| compound | symmetry | method | remark | electron band mass [m₀] |
|---|---|---|---|---|
| CdHg2ZnTe2S2 | Cm | r2SCAN | doubtful: the gap is so narrow that the bands may be inverted | 0.05 |
| RbCdSbBr5Cl | P1 | PBEsol | doubtful | 1.07 |
| Mg3S2Te4Zn3 | P1 | rMGGAC | - | 0.25 |
| Cl4S3Sc4Se | Fmm2 | rVV10 | doubtful | 2.59 |